Formula & Symmetry & Functional & ΔE_f [eV/atom] \\
\hline
Tl3Mn2SnF9 & #164 & r²SCAN+U & -2.41 \\
LaNi2Ga2 & #139 & r2SCAN & -0.52 \\
Pm3Os2O10 & #12 & r2SCAN & -2.49 \\
U2As & P21/m & r2SCAN & -0.67 \\
Ba5Cr3O12F & #173 & r²SCAN+U & -2.79 \\
Mg3Si4O10(O2) & #9 & r²SCAN+rVV10 & -2.83 \\
C14H11N2O11Tb & #2 & r²SCAN+rVV10 & -0.82 \\
Ni3Pt4Cu & #51 & r2SCAN & -0.11 \\